Calculated properties

La2Zn2GeIn [Amm2]
functional: HSE12s
theoretical VBM–CBM gap: 0.0 eV

trigonal SnPtS2Se2 [No. 164]
functional: GAM
theoretical VBM–CBM gap: 0.2 eV

orthorhombic TiNiB [No. 63]
functional: DFT-r2SCAN
ρ_calc: 6.252 g cm⁻³
average nearest-neighbor distance: 2.094 Å
unit-cell parameter a: 3.157 Å
lattice parameter b: 13.12 Å
unit-cell edge length c: 3.011 Å
Ti-site bond length averaged over the 11 nearest neighbours: 2.448 Å

Y2PdTe [R-3m]
functional: DFT-PBEsol
Debye temperature from elastic constants: 231.7 K

tetragonal manganese mononitride, +1.6% biaxial strain in the (001) plane
functional: DFT-PBEsol
average volume per atom: 9 Å3/atom

orthorhombic NbTaCo [No. 74]
functional: r²SCAN+rVV10
remark: doubtful: a missing or small moment may come from starting with too little spin, or none
formation enthalpy: 0.0 eV/atom

fcc iridium, +1.6% biaxial strain in the (111) plane
functional: DFT (LDA)
ρλ perpendicular to the c-axis: 3.687 10⁻¹⁶ Ω m²
ρ × λ parallel to the c axis: 3.877 10⁻¹⁶ Ω m²
ΔE vs. the undeformed cell: 18.24 meV per atom
mean in-plane normal stress in the tension-positive convention: 12.27 GPa

Cu2HgIn2S5 [Cm]
functional: DFT-r2SCAN
unit-cell parameter a: 20.69 Å
lattice parameter b: 3.967 Å
unit-cell edge length c: 5.593 Å
ρ_calc: 5.385 g cm⁻³
average nearest-neighbor distance: 2.359 Å
interaxial angle β in the conventional cell: 105.4 deg

Ta3Sn [P4/mmm]
functional: N12
formation enthalpy: 0.0 eV/atom

tetragonal Ti2NiB2 [No. 127]
functional: TPSS
average volume per atom: 10 Å3/atom

orthorhombic thionyl fluoride [No. 29]
functional: r²SCAN+D3(BJ)
remark: without LO-TO splitting
highest phonon wavenumber at q = 0 (without LO–TO splitting): 1285 cm^-1

monoclinic H2HgF4 [No. 12]
functional: rVV10
average volume per atom: 12 Å3/atom